First-principles data

Sr2NCl [R-3m] | PBE+D3(BJ) | calculated band gap 1.86 eV
Zn$_{2}$TiSnO$_{6}$ [R3], ε_[0001] = +1.5%, uniaxial | DFT-PBEsol | lattice constant a 5.170 Å | lattice constant c 14.03 Å | density 6.036 g/cm³ | mean distance to the nearest neighbour 1.955 Å | shortest distance from Zn to its first shell of neighbours 1.967 Å | longest distance from Zn to its first shell of neighbours 2.235 Å
B5P3As2 [R3m], +2% biaxial strain in the (0001) plane | SCAN | mean electron effective mass 0.33 electron masses
LaNaO2 [R-3m] | PET-OMAD-S (machine-learned potential) | lowest optical phonon at the zone centre (negative if imaginary) -123.7 cm⁻¹
Sr$_{3}$MgHF$_{7}$ [Amm2] | revPBE+D3(BJ) | hole mass (harmonic mean over directions) 2.784 m_e
Sr2RuSnO6 [No. 123] | SevenNet-l3i5 (machine-learned potential) | elastic constant C44 61.16 GPa | Poisson's ratio (Hill average) 0.300 | longitudinal speed of sound in a polycrystal 6.349 km/s | transverse speed of sound in a polycrystal 3.394 km/s | elastic Debye temperature 476.1 K
TiVC$_{2}$ [P4/mmm] | DFT-PBEsol (remark: doubtful: it includes the strain energy of another functional's geometry) | energy relative to the R-3m order 25.03 meV/atom
Li2AgCl3 [Immm], +0.8% biaxial strain in the (100) plane | DFT-PBEsol | calculated band gap 2.51 eV
Ge$_{2}$Y$_{2}$Te$_{5}$ [P-3m1], uniaxial strain ∥ [1-100]: -1.5%, transverse dimensions constant | rev-vdW-DF2 | mean electron effective mass 0.25 electron masses
GaAlNSb [R3m] | DFT (LDA) | volume 17.7 Å³ per atom
LaOBiS2, sheet, +3% biaxial strain in its plane | HSE06@PBE | electron affinity 4.35 eV
ordered In$_{0.75}$Al$_{0.25}$N [R3m] | GFN1-xTB (tight binding) | volume 16.1 Å³ per atom
ordered PbS$_{0.5}$Se$_{0.5}$ [Pmm2] | DFT-PBE (remark: doubtful) | hole mass (harmonic mean over directions) 0.130 m_e
HfZr$_{2}$TiO$_{8}$ [Cmm2], (001) biaxial strain, ε = -4.5% | DFT-r2SCAN (remark: doubtful) | mean electron effective mass 1.60 electron masses
CaZn$_{2}$CdO$_{4}$ [Pm] | DFT-PBEsol | mean electron effective mass 0.17 electron masses
ZnFeNiO$_{4}$ [Imma] | DFT-PBE | formation energy -1.16 eV per atom
ordered MgS$_{0.5}$Te$_{0.5}$ [P3m1] | DFT-PBEsol | shear modulus (Hill average) 13.30 GPa | Young's modulus (Hill average) 36.26 GPa | elastic constant C11 64.41 GPa | elastic constant C12 35.73 GPa | elastic constant C13 32.05 GPa
Zr3GeO8 [Amm2] | DFT-PBE | formation energy -2.84 eV per atom
Au2In [Amm2] | PET-OMat-S (machine-learned potential) | formation energy -0.11 eV per atom
VMnAs [P4/nmm], +1.5% biaxial strain in the (100) plane | PET-OMat-S (machine-learned potential) | energy relative to the unstrained cell 2.820 meV/atom | mean in-plane stress, positive in tension 2.065 GPa
MgP$_{2}$ZrS$_{6}$, isolated sheet | DFT-PBE (remark: doubtful: the cells may be in different spin or electronic states, so their differences needn't come from the stated change) | work function 4.24 eV
AlN [Fm-3m], at 1.5 GPa | PW91 | mean electron effective mass 0.39 electron masses
Fe$_{3}$CoPt$_{3}$Ni$_{5}$ [Pmm2], (001)-plane biaxial strain: -2.25%, cell clamped out of plane | DFT-PBE | net magnetic moment 1.22 μB per atom
PdFe$_{2}$ [C2/c] | DFT-PBE | calculated band gap 0.00 eV